Formula  Space group  Case  Theory  Remark  Result
AgAu₃Pb  C2/c  -  PBEsol  without LO-TO splitting  highest zone-center phonon frequency 132 cm-1
AgCuO2  P21/c  +5.4% shear strain between [100] and [010]  vdW-DF3-opt1  -  energy relative to the unstrained cell 4.599 meV/atom; shear stress 2.315 GPa
Cu₄NiAl₅  P4/mmm  -  HSE06  -  volume 12.9 Å³/atom
MgZnSeTe  Pmm2  -  PBEsol  -  theoretical band gap 1.22 eV